DFT results

- clean Rh(111) surface, surface Rh atom (bonded to 9 Rh, and to 2 C of the adsorbate; 0.2 Å above the adsorbate-free surface's top heavy atom; one of 2 alike) beside reacted MgCp2 (split into C5H5Mg (on Rh) and C5H5 (on Rh)), adsorption density 1.01 nm⁻²: PBEsol ΔSCF on r²SCAN+rVV10 geometries (remark: its lab check passed, but had no case like this; other products may be lower) BE(Rh 3d5/2) relative to the Fermi edge with single-line experimental calibration 307.11 eV, Rh 3d5/2 core-level shift with respect to the substrate line -0.11 eV